* V_O with 2 N substituting for 2 adjacent O, near the amorphous HfO₂/amorphous In₂O₃ interface, 1.0 Å from interface 1 on the amorphous HfO₂ side: HSE06 hybrid DFT (remark: one site in one model; one charge is only metastable; involves a charge at which two N have bonded as N2 or its anion; the defect moves or rebonds away from this site; includes a wider rearrangement of the stack; this method missed its lab check) (+3/+2) charge transition level above the a-In₂O₃ VBM 2.35 eV, (+2/+1) charge transition level above the a-In₂O₃ VBM 3.88 eV, (+2/0) charge transition level above the a-In₂O₃ VBM 3.12 eV
* Ru [P63/mmc], Ta-C pair (Ta on Ru's site and interstitial C), 96-site supercell, 3.60 Å apart, sharing 2 host neighbours, C beside 6 Ru: PBEsol on rescaled r2SCAN geometries (remark: not checked against measurements) binding energy of the complex (positive if association is favoured) 0.092 eV